* layer of SiO<sub>2</sub> on top of Si<sub>3</sub>N<sub>4</sub>, Si dangling bond (backed by two N and one O) with As in place of the Si (charge -2; at the interface; nearest its centre are As at 0.0 Å, N at 1.8 Å and O at 1.9 Å) in a stack: PBEsol on HSE06 geometries (remark: atoms' shifts narrowly missed their lab check; one small model of the interface) defect-induced ΔE<sub>B</sub>(O 1s) (initial state, one atom 3.6 Å from the defect center, higher of 2 distinct values there) -0.95 eV, initial-state N 1s BE with the defect minus that without it, for one atom 3.6 Å from the defect center -1.05 eV, initial-state Si 2p BE with the defect minus that without it, for one atom 3.6 Å from the defect center -0.88 eV
* HfO<sub>2</sub>/SiO<sub>2</sub>/(110) Si heterostructure, interstitial H (charge +1; 5.2 Å into the amorphous HfO2 from the SiO2/HfO2 interface nearest the channel's lower face; nearest its centre are H at 0.0 Å, O at 1.0 Å and O at 2.0 Å) in a stack: PBEsol on HSE06 geometries (remark: atoms' shifts narrowly missed their lab check; one small model of the interface; includes a wider rearrangement of the stack) initial-state O 1s BE with the defect minus that without it, for one atom 3.1 Å from the defect center 0.17 eV, defect-induced chemical shift of the hafnium 4f binding energy (initial state, one atom, lower-valued of 2 environments at 3.3 Å from the defect centre) 0.10 eV, defect-induced ΔE<sub>B</sub>(Hf 4f) (initial state, one atom 3.3 Å from the defect center, higher of 2 distinct values there) 0.72 eV, initial-state O 1s BE with the defect minus that without it, for one atom 3.3 Å from the defect center 0.11 eV, initial-state O 1s BE with the defect minus that without it, for one atom 3.4 Å from the defect center 0.04 eV, defect-induced chemical shift of the oxygen 1s binding energy (initial state, one atom, lower-valued of 2 environments at 3.5 Å from the defect centre) -0.30 eV
* HfO<sub>2</sub>/SiO<sub>2</sub> on strained Si<sub>0.5</sub>Ge<sub>0.5</sub>(001) lattice-matched in plane to Si, Si dangling bond (backed by one Ge, one O and one Si) with added F (charge 0; 0.2 Å into the amorphous SiO2 from the Si0.5Ge0.5/SiO2 interface at the channel's lower face; nearest its centre are F at 0.8 Å, Si at 0.8 Å and O at 2.0 Å) in a stack: PBEsol on HSE06 geometries (remark: atoms' shifts narrowly missed their lab check; one small model of the interface; the alloy is an ordered stand-in) defect-induced O 1s XPS binding energy shift in the initial-state approximation, averaged over 2 atoms located 3.9 Å from the center of the defect -0.05 eV, defect-induced Si 2p XPS binding energy shift in the initial-state approximation, averaged over 2 atoms located 4.1 Å from the center of the defect 0.02 eV, initial-state Si 2p BE with the defect minus that without it, for one atom 4.2 Å from the defect center 0.02 eV, initial-state O 1s BE with the defect minus that without it, for one atom 4.2 Å from the defect center 0.01 eV, initial-state Si 2p BE with the defect minus that without it, for one atom 4.3 Å from the defect center -0.05 eV, defect-induced Ge 2p XPS binding energy shift in the initial-state approximation, averaged over 2 atoms located 4.3 Å from the center of the defect 0.01 eV
* amorphous HfO2 on amorphous In2O3, O vacancy (charge +2; 2.6 Å into the amorphous In2O3 from the interface; nearest its centre are O at 2.0 Å, In at 2.1 Å and O at 2.3 Å) in a stack: PBEsol on HSE06 geometries (remark: atoms' shifts narrowly missed their lab check; one small model of the interface; includes a wider rearrangement of the stack) initial-state O 1s BE with the defect minus that without it, for one atom 2.0 Å from the defect center 0.76 eV, initial-state In 3d BE with the defect minus that without it, for one atom 2.1 Å from the defect center 0.47 eV, defect-induced O 1s XPS binding energy shift in the initial-state approximation, averaged over 2 atoms located 2.3 Å from the center of the defect 0.53 eV, initial-state In 3d BE with the defect minus that without it, for one atom 2.3 Å from the defect center 0.51 eV, initial-state In 3d BE with the defect minus that without it, for one atom 2.4 Å from the defect center 0.32 eV, defect-induced chemical shift of the oxygen 1s binding energy (initial state, one atom, lower-valued of 2 environments at 2.5 Å from the defect centre) 0.44 eV